Calculated properties

DD-r²SCAN gives Mo on Ga's site in beta-Ga2O3 (space group C2/m) (on the Ga site with 6 O neighbours at a mean 2.00 Å, net spin 2 μB at charge +1 and 3 μB at charge 0) (remark: the host also self-traps holes; from an extrapolated curve; such barriers missed their lab check, and real ones can be far lower) a classical hole trapping barrier from configuration-coordinate potential energy curves, defect charge 0 before capture of 1.73 eV.
DFT-PBEsol predicts that Zn_3/c-TaN(100) (clean surface, distorted cubic substrate) (lowest heaped or upright form) (remark: a soft, vacancy-free slab, unlike the real crystal) has a r_min(Zn-Zn) within the cluster of 2.57 Å, a shortest interatomic distance to N in the surface of 2.69 Å, a net Bader charge of the cluster of -0.21 e, a cluster-projected net spin moment, Hirshfeld scheme of 0.0 μ_B and an adhesion energy of the cluster to the support, without cluster relaxation energy (positive = attractive) of 1.87 eV.
r²SCAN ΔSCF predicts that non-crystalline In2O3 (defect-free) (remark: such values missed their lab check; a learned potential made the glass) has a ΔΔE_B(O 1s − In 3d), atom-averaged, relative to crystalline In2O3, mean over 7 quenched samples of -0.12 eV, a Δ⟨BE(O 1s) − BE(In 3d)⟩ vs crystalline In2O3, min over 7 quenched samples of -0.15 eV, a sample-minus-crystalline In2O3 shift in the mean O 1s − In 3d binding-energy difference, max over 7 quenched samples of -0.07 eV and a spread (1 SD) of the change in the mean O 1s − In 3d core-level binding energy separation among 7 quenched structures of 0.03 eV.
DFT-HSE06 predicts that an O vacancy near the interface of SiO2 on Si0.75Ge0.25(110) strained to Si (2.4 Å into the amorphous SiO2 from interface 1, at a site bonded to 2 Si, Fermi level at the VBM of Si0.75Ge0.25, against O2 molecules) (remark: one site in one model; not checked against measurements) has a formation energy of the +1 charge state of 8.08 eV and a formation energy of the 0 charge state of 5.49 eV.
TASK gives a Si vacancy with 3 N in place of 3 C beside it near the interface of SiO2 on the polar faces of 4H-SiC (3.2 Å into the 4H-SiC from interface 1, the Si face, (0001), of 4H-SiC against SiO2) (remark: one site in one model; the same calculation in HSE06 missed its lab check) a trap energy ET − EV for the 0/-1 transition, with EV of 4H-SiC of 1.05 eV.
DFT-r2SCAN predicts that a Zn atom (with a share of the trapped electrons; neighbours O at 1.96, 2.05 and 2.19 Å; nearest metal Zn at 2.64 Å; 1.65 Å from the defect) at an O vacancy (charge 0; the missing O was bonded to 4 Zn; nearest metals Zn at 1.6 Å, Zn at 1.7 Å, Zn at 1.7 Å, Zn at 2.0 Å and Zn at 3.1 Å) in amorphous Ga-Zn mixed oxide with a molar Ga-to-Zn ratio of 1:5 (remark: such values missed their lab check; a learned potential made the glass) has a C_Q(⁶⁷Zn) of 18.9 MHz and an asymmetry ηQ of the quadrupole coupling tensor of 0.67.
r²SCAN ΔSCF on r²SCAN+rVV10 geometries gives a Si atom (in C3H9ClSbSiTe; bonded to 3 C and Te) of the adsorbed product of the step O-SbCl2* + Te(SiMe3)2 → O-SbCl(Te(SiMe3))* + SiMe3Cl (earlier: SbCl3 binds at O-H and loses Cl as HCl) on α-cristobalite SiO2(101) with 4.9 single silanols per nm² (coverage 0.61 per nm²) (remark: not checked against measurements; the product may have lower forms) an initial-state part of the Si 2p3/2 shift (relative to Si bonded to 3 C and Te in gaseous Te(SiMe3)2) of 0.42 eV.
HSE06 on r²SCAN geometries predicts that a Ga atom (bonded to 5 O; 3.61 Å from the defect) at interstitial H (charge -1; as a hydroxyl; nearest metals Ga at 2.4 Å, In at 2.7 Å, In at 2.8 Å, Ga at 2.8 Å and In at 3.0 Å) in amorphous In-Ga mixed oxide with a molar In-to-Ga ratio of 2:1 (remark: such values missed their lab check; a learned potential made the glass; it may ionize in a larger cell; metals trap two of the electrons, and in HSE06 such forms are almost never as stable as charge +1; the sign means little, as η is near 1) has a gallium-71 quadrupolar coupling C_Q of 14.0 MHz.
RPBE on r²SCAN+rVV10 geometries gives one Al atom on free-standing pristine monolayer 1T-PtS2 (remark: the same calculation in r2SCAN+rVV10 missed its lab check; at its deepest site the atom has taken the place of one Pt, which it pushed off) a binding strength at the deepest site, measured from the isolated atom (positive if bound) of 3.88 eV.
r²SCAN-D4//ωB97X-D3(BJ) gives the gas-phase protolysis TaH3Cp2 + HCl → TaH3CpCl + CpH (remark: the same calculation in ωB97M-V missed its lab check on activation energies) a H(TS) − H(separated reactants) at 298 K on the singlet (S = 0) surface of 149.0 kJ mol⁻¹.
r²SCAN ΔSCF predicts that a Zn atom (neighbours O at 1.92, 1.96, 2.04 and 2.04 Å; nearest metal Ga at 2.89 Å; 2.39 Å from the defect) at an O vacancy (charge +2; the missing O was bonded to 2 In, 1 Ga and 1 Zn; nearest metals Ga at 2.1 Å, Zn at 2.4 Å, In at 2.4 Å, In at 2.7 Å and Ga at 3.0 Å) in amorphous In-Ga-Zn-O (In:Ga:Zn = 2:1:2) (remark: not checked against measurements; a learned potential made the glass; includes a lasting rearrangement of the glass; without the cell's charged background, about 0.2 eV higher per unit of positive charge) has a Zn 2p core-level shift (CLS) from the mean Zn binding energy in the pristine film of 0.34 eV.
binary-encounter-Bethe (BEB) theory on G0W0 levels//ωB97X-D3(BJ) gives gaseous CuF(dmap) (name: (1-dimethylamino-2-propoxo)fluorocopper) (remark: not checked against measurements) an electron-impact TICS at 10 eV of 0.0812 Å², an electron-impact TICS at 12 eV of 0.495 Å², an electron-impact TICS at 15 eV of 1.94 Å², an electron-impact TICS at 20 eV of 5.74 Å², an electron-impact TICS at 30 eV of 12.1 Å² and an electron-impact TICS at 50 eV of 18.4 Å².
HSE06 on r²SCAN geometries gives AlP:C (F-43m, [C] = 1.5×10²¹ cm⁻³, 6.25% of the Al sublattice) (periodic array of neutral dopants, at the undoped r2SCAN lattice, no spin-orbit coupling) (remark: not checked against measurements; one dopant per cell can't show mixed charge states) a number of free carriers per dopant atom in the host bands of 0.00.
DFT-r2SCAN predicts that the carbon-zinc pair (CO–ZnAl) in α-aluminum oxide (space group R-3c) (charge +1, C1 symmetry, local vibrational mode: the only one) (remark: its lab check passed, but had no case like this; may lie within the host's longitudinal optical band) has a harmonic wavenumber ν̃ of 908 cm⁻¹ and a harmonic wavenumber ν̃ with the defect's carbon-12 atom replaced by carbon-13 of 892 cm⁻¹.
DFT-r2SCAN predicts that N diffusion along the coincident-site Rh(111)/TaN(0001) heterointerface (Ta-terminated, WC-type TaN) (matched at 16:13 surface cells, rotated by 13.9°, TaN strained by 1.5% and 1.5%) (remark: this method missed its lab check; an idealized interface) has a barrier to interstitial diffusion of N along [-101] of 2.13 eV and a barrier to interstitial diffusion of N along [1-21] of 2.13 eV.
HSE06-D3(BJ)//r²SCAN+rVV10 with a CCSD(T) cluster correction predicts that the etch step (*Si)3Si(CH3) + HF(g) → (*Si)2SiF(CH3) + *SiH (HF breaking the Si-Si back bond) on hydrogen-terminated silicon (111) with one Si-H bond per top-layer atom (1.15 nm² cell) (remark: r2SCAN+rVV10 missed its lab check on barriers; a lower path may exist) has an activation energy from the adsorbed state of 2.36 eV, a barrier height relative to the separated reactants of 2.24 eV and an activation energy of the reverse reaction of 2.33 eV.
ωB97M-V/SMD//B3LYP-D4 predicts that the first transition structure for solution-phase (water) scission of the Si–N linkage of Si(NH2)2(OH)–NH2, a silicon nitride cluster model, by HF2⁻ with NH4⁺ (3 further explicit waters, etchant at 1 mol/L, its parts already together, associative path; at this point: Si-F forms) has a Wiberg index of the scissile Si–N bond to the leaving group of 0.54, an IAO partial charge of the central Si of 1.81 e, an intrinsic atomic orbital (IAO) charge of the departing nitrogen of -0.80 e and a Si-F WBO (bond being formed) of 0.14.
PBEsol (partly with r²SCAN force constants) + T-matrix and Boltzmann transport predicts that a substitutional tungsten impurity at the carbon site (WC) in 4H-silicon carbide (space group P63mc) (4H polytype, hexagonal (h) C site, charge +2, W relaxed off the site, like an interstitial beside a vacancy, no free-carrier scattering, averaged over directions) (remark: the same calculation in r2SCAN missed its lab check on dopants that give free carriers; the defect's scattering is probably a little low; rough, as it's largely extrapolated to long waves; from a small supercell, whose images affect the defect strongly) has a lattice thermal conductivity κL (300 K, 1e21 defects/cm³) of 22.8 W/m·K.
DFT-r2SCAN predicts that tetragonal titanium aluminide (space group P4/mmm) (L10 structure, in uniaxial strain normal to (001), lateral lattice held) (remark: run without spin, though a magnetic state lies lower at the highest stress) has a bond distance r_Ti–Al (bond with the largest elongation, ε_tensile = 0%) of 2.842 Å, a bond distance r_Ti–Al (bond with the largest elongation, ε_tensile = 1.2%) of 2.859 Å and a bond distance r_Ti–Al (bond with the largest elongation, ε_tensile = 3%) of 2.886 Å.
transition-state theory on RPBE with r²SCAN+rVV10's prefactor predicts that a single Cu adatom on the Al(111) surface alloy with 25 at.% Mg in the outermost layer (remark: not checked against measurements; the added element's arrangement is assumed) has a hopping rate per path in the easiest direction at 25 °C of 3600 s⁻¹, a hopping rate per path in the easiest direction at 100 °C of 230000 s⁻¹, a hopping rate per path in the easiest direction at 250 °C of 2.7e+07 s⁻¹ and a hopping rate per path in the easiest direction at 400 °C of 3.8e+08 s⁻¹.
DFT-r2SCAN gives decohesion between adjacent (0001) planes in hexagonal IrAl3 (space group P63/mmc) (Na3As-type structure, with a stepped cut in a cell of 8.53 × 8.53 Å at 60°) (remark: not checked against measurements; r2SCAN probably overstates the clean faces' magnetism; may depend on the slab's thickness) a relaxed W_sep (two-surface total, lowest-energy r2SCAN geometry found) of 2.69 J m⁻².
r²SCAN+rVV10//rev-vdW-DF2 predicts that H* + Ni(C2H5)Cl* → C2H6* + NiCl* on Al-terminated NiAl(100) (remark: this method puts whole depositions too far uphill) has a reaction energy for separately adsorbed reactants and products of 0.66 eV.
DFT-r2SCAN gives an O atom (bonded to 1 Ga and 2 Zn; to 1 Ga and 3 Zn without the defect; 3.01 Å from the defect) at an O vacancy (charge +2; the missing O was bonded to 1 Ga and 3 Zn; nearest metals Zn at 2.5 Å, Zn at 2.7 Å, Zn at 2.8 Å, Zn at 2.9 Å and Ga at 3.0 Å) in amorphous Ga-Zn mixed oxide with a molar Ga-to-Zn ratio of 1:2 (remark: such values missed their lab check; a learned potential made the glass; includes a lasting rearrangement of the glass) a C_Q(¹⁷O) of 4.46 MHz and an asymmetry ηQ of the quadrupole coupling tensor of 0.77.
r²SCAN on HSE06 geometries predicts that a substitutional chromium impurity at the hafnium site (CrHf) in ordered Hf0.5Zr0.5O2 (space group Pc) (polar orthorhombic phase, Hf and Zr in alternate (001) planes, charge -1, spin 3/2, about C1 symmetry, nucleus: Zr with 7 O at 2.04 to 2.27 Å, 3.36 Å from the atom with the most spin) has a Voronoi atomic spin population ρ of 0.002 electrons.
r²SCAN on r²SCAN+rVV10 geometries gives a freestanding Hf0.5Zr0.5O2 membrane with (001) faces and 6 cation layers, derived from the polar oIII polymorph (Pca2_1) (polar axis c, Hf and Zr in alternate planes, 1×2 cell, with 2 × (OH⁻ added on the positive face and H⁺ added on the negative face), doped with 1 Y for Hf and 1 interstitial H per 53 Å² cell, dopants in the outermost cation layer at the polarization's negative face) (remark: not checked against measurements; sensitive to the arrangement of H) a change in the vacuum level difference across the slab relative to the undoped slab (positively polarised face minus negatively polarised face) of 0.24 eV.
r²SCAN on PBEsol geometries gives carbon atoms randomly occupying silicon lattice sites in orthorhombic zirconium disilicide (space group Cmcm) (5.9 per 100 lattice sites, or 9% of the Si sites) an approximate relative contribution of zirconium to the PDOS at EF of 65 %, an approximate relative contribution of silicon to the PDOS at EF of 29 % and an approximate relative contribution of carbon to the PDOS at EF of 6 %.
DFT-HSE06 predicts that a substitutional vanadium impurity at the zirconium site in monoclinic zirconium dioxide (charge -2, spin 3/2, about C1 symmetry, nucleus: Zr with 7 O at 2.03 to 2.28 Å, 3.14 Å from the atom with the most spin) has a Voronoi atomic spin population ρ of 0.005 electrons, a s contribution to the site's PAW-sphere spin magnetisation of 0.001 electrons and an integrated d spin density inside the atomic PAW sphere of 0.003 electrons.
RPBE//r²SCAN+rVV10 predicts that the reaction La* + 3 Cl* + iPrOH(g) → La vacancy + LaCl2(OiPr)(g) + HCl(g) at a top La atom (originally bonded to 8 Cl) on LaCl3(10-10) (1.96 nm² cell) (remark: r2SCAN+rVV10 missed its lab check on which materials etch) has an overall reaction energy per removed atom of 2.62 eV.
DFT-HSE06 gives a near-interface Si dangling-bond defect (two Ge neighbors, one O neighbor) in HfO2/SiO2/strained Si0.75Ge0.25(001) (lattice-matched in plane to Si) (0.4 Å into the Si0.75Ge0.25 from interface 4, the lower (001) face of Si0.75Ge0.25 against SiO2, total charge 0, reaction: Si-F → bare Si + F in a nearby bond) (remark: one path at one site in one model; the bonds that change differ from those named; not checked against measurements) an activation barrier in the forward direction of 2.58 eV, an activation energy of the reverse reaction of 0.67 eV and an energy of reaction (final minus initial state) of 1.90 eV.
PBE0-D3(BJ) on r²SCAN+rVV10 geometries predicts that the reaction Si-O + HCl → Si-Cl + H-O of one molecule with one Si-O bond in amorphous SiOCN with 11% H (modelled as Si40O40N18C10H14) (at one 1.66 Å bond picked as typical, with the attacked Si bonded to 2 O, 1 N and 1 C, and the leaving O to 2 Si at an angle of 120° to the bond) (remark: barely checked against measurements; the glass is a bond-switching model; probably about 0.2 eV too low, to judge by coupled cluster on molecules; the highest of 2 saddles) has a TS energy (relative to the isolated molecule and bare glass) of 2.00 eV and an energy barrier relative to the most stable pre-reaction complex at the bond of 2.12 eV.
DFT-HSE06 predicts that Fe on Ga's site next to Si on Ga's site in wurtzite GaN (space group P63mc) (in its lowest form at each charge) (remark: not checked against measurements) has a hydrostatic strain-induced shift in formation energy for charge state q = 0 at ΔV/V = -1.5% of -54 meV, a hydrostatic strain-induced shift in formation energy for charge state q = 0 at ΔV/V = +1.5% of 50 meV, a change in defect formation energy at -2% biaxial strain in the (001) plane for charge state 0 of -100 meV, a change in defect formation energy at +2% biaxial strain in the (001) plane for charge state 0 of 65 meV, a strain-induced shift in formation energy for the lowest-energy defect orientation, uniaxial stress along [100], -1% strain, q = 0 of -28 meV and a strain-induced shift in formation energy for the lowest-energy defect orientation, uniaxial stress along [100], +1% strain, q = 0 of -4 meV.
PW6B95-D3(BJ)//ωB97X-D3(BJ) gives the association complex formed by W(CH3)3Br2 and Al(CH3)3 in the gas phase before they exchange ligands to yield W(CH3)4Br and Al(CH3)2Br (doublet) (remark: not checked against measurements; strong spin-orbit coupling is left out) an enthalpy minus the summed enthalpies of the isolated reactants, all at 298 K of -42.0 kJ mol⁻¹.